Computed values

CaPt$_4$Sb$_2$ (No. 136) | r2SCAN meta-GGA | electric field gradient (EFG) V$_{zz}$ at calcium nuclei: -1.01 ×10²¹ V/m² | asymmetry parameter of the electric field gradient at Ca: 0.53 | modulus of the calcium nuclear quadrupole coupling e²Qq/h: 0.995 MHz | highest NQR transition frequency for Ca: 0.207 MHz | electric field gradient (EFG) V$_{zz}$ at antimony nuclei: 3.84 ×10²¹ V/m² | asymmetry parameter of the electric field gradient at Sb: 0.04